Within r2SCAN, Mo replacing Si in zircon (ZrSiO4) is found to have a Bader charge on Mo for defect charge state q = +2 of 2.77 e, a Bader charge on Mo for defect charge state q = +1 of 2.48 e, a Bader charge on Mo for defect charge state q = 0 of 2.19 e, a Bader charge on Mo for defect charge state q = -1 of 1.84 e, a Bader charge on Mo for defect charge state q = -3 of 1.32 e and a Bader charge on Mo for defect charge state q = -4 of 1.07 e.